Computed values

compound, space group, case, method, Sb IS vs. InSb [mm/s], electric quadrupole interaction parameter eQV_zz for antimony [mm/s], Sb-site Vzz [×10²¹ V/m²], asymmetry parameter of the electric field gradient at Sb
tetragonal ZnIrSbO6, #102, recoil-free γ-ray resonance absorption by antimony-121, DFT (r2SCAN), 6.72, -3.13, 7.14, 0.40
Y3SbSe, Pnma, 121Sb Mössbauer spectrum, r2SCAN+rVV10, 1.69, 4.87, -11.1, 0.72